We ran r2SCAN meta-GGA on intermetallic MgGdCu2 (Fm-3m, No. 225) and found that its K0 is 72 GPa.

We ran r2SCAN meta-GGA on RhZn (Pm-3m) and found that its λe-ph is 0.207 and its conduction-electron mean free path at 300 K is 17.68 nm.

Experiment gives Bi2O3 (P21/c) at ambient pressure a static permittivity of 18.2 (298 K, at 2 MHz). When α-bismuth oxide (P21/c, No. 14) (external pressure of 15 GPa) is calculated with r2SCAN meta-GGA, the static dielectric constant is 30.4.

We ran DFT (PBEsol) on inverse Heusler Mn2NiSn (remark: not the ground state) and found that its volume is 13.1 Å3/atom.

When intermetallic LaPd2Au4 (I4/mmm, No. 139) (at the lattice parameters of SrPd2Au4) is calculated with r2SCAN meta-GGA, the electrical resistivity at 300 K is 14.3 μΩ cm.

We ran HSE06 hybrid DFT on Er3InO (Pm-3m) (on the lattice of Sc3InO) and found that its calculated band gap is 0.00 eV.

When GaAl4Sb3As2 (R3m, No. 160) is calculated with WC (remark: doubtful: it includes the strain energy of another functional's geometry), the ΔEf is -0.21 eV atom⁻¹.

When intermetallic ZrGaTl2 (I4/mmm, No. 139) is calculated with LDA+SOC, the electronic density of states near the Fermi level (within about 0.2 eV) is 0.348 states/eV per atom and the average band velocity magnitude at EF is 6.612 10⁵ m/s.

When Au3Co2NiO6 (gold cobalt nickel oxide) (C2/m, No. 12) is calculated with HSE06 hybrid DFT (remark: not the ground state), the calculated band gap is 0.00 eV.

When BaSi6N8O (Imm2, No. 44) (external pressure of 3 GPa) is calculated with DFT (PBEsol) (remark: without LO-TO splitting), the maximum zone-center phonon frequency (no LO-TO splitting) is 1137 cm^-1.

We ran r2SCAN meta-GGA on Al2BAs3 (Imm2) (+1% biaxial strain in the (100) plane) and found that its volume is 19.9 Å3/atom.

When ScSb3SeTe5 (Pm, No. 6) is calculated with HSE06+D3(BJ) (remark: doubtful), the electron effective mass is 0.20 m_0.

When intermetallic ZrNiAl (P63/mmc, No. 194) is calculated with DFT (PBEsol), the volume is 15.5 Å3/atom.

We ran DFT (PBEsol) on wolframite-type scandium tantalate ((010) plane strained biaxially by -0.75%) and found that its volume is 11.5 Å3/atom.

We ran PET-OMat-S (machine-learned potential) on intermetallic CuInBi (P63mc, No. 186) and found that its Hill-averaged shear modulus GH is 14.15 GPa, its Hill Young's modulus EH is 38.86 GPa, its elastic modulus C11 is 71.30 GPa, its elastic modulus C12 is 44.85 GPa, its elastic modulus C13 is 42.63 GPa and its elastic modulus C33 is 60.23 GPa.

When Nb3SeTe8 (C2/m, No. 12) ([100]–[010] shear strain: +1.12%) is calculated with r2SCAN meta-GGA, the electronic density of states near the Fermi level (within about 0.4 eV) is 0.636 states/eV per atom.